{"formula": "a-Nb2O5", "case": "reaction Nb-O + H2O → Nb-OH + H-O of one molecule with one Nb-O bond, product of attack on a representative 1.91 Å Nb–O bond, attacked Nb initially coordinated by 5 O, leaving O by 2 Nb at 151° to that bond", "xc": "r²SCAN+rVV10", "remark": "a learned potential made the glass; other bonds change too; the attacked bond doesn't fully break", "distance from the attacked Nb to the leaving O [Å]": 2.15, "distance from the attacked Nb to the molecule's O [Å]": 2.08, "distance from the molecule's O to the transferred H [Å]": 3.09, "distance from the leaving O to the transferred H [Å]": 0.98}
{"formula": "ferroelectric orthorhombic ZrO2", "case": "H_O, substitutional site 4a, first coordination shell 3 × Zr and 1 × O, average site-to-neighbour distance 2.23 Å", "xc": "r2SCAN", "remark": "this charge state isn't settled", "distance from the H atom to its nearest neighbour, Zr (charge -2) [Å]": 2.01, "displacement of the H atom from the lattice site (charge -2) [Å]": 0.45, "distance from the H atom to its nearest neighbour, Zr (charge -3) [Å]": 1.99, "displacement of the H atom from the lattice site (charge -3) [Å]": 0.45}
{"formula": "polar o-ZrO2 with 12.5% of the cations replaced by Gd and 3.12% of the O sites left vacant as compensation", "case": "film orientation (111), biaxial strain +2%, alloy model: one Zr28Gd4O62 SQS, domain state: single, tensor axes: 1 = long axis, 3 = P direction from the fluorite reference", "xc": "PBEsol", "remark": "not checked against measurements; the polar phase is strongly distorted; a more distorted form of the stress-free polar phase is lower", "elastic constant C44 [GPa]": 52, "elastic constant C55 [GPa]": 38, "elastic constant C66 [GPa]": 70}
{"formula": "H interstitial in amorphous In-Ga-Zn-O (In:Ga:Zn = 1:3:2)", "case": "S1 (168-atom structural model)", "xc": "HSE06", "remark": "a learned potential made the glass; the activation energy is too high, to judge by measurements", "long-range migration barrier from the deepest site (charge +1) [eV]": 1.40}